Calculated properties

PBE predicts that MgPbS2 (P4/mmm, no. 123) (remark: doubtful: it includes the strain energy of another functional's geometry) has an energy of mixing from PbS and MgS in the Fm-3m structure of 176.0 meV/atom.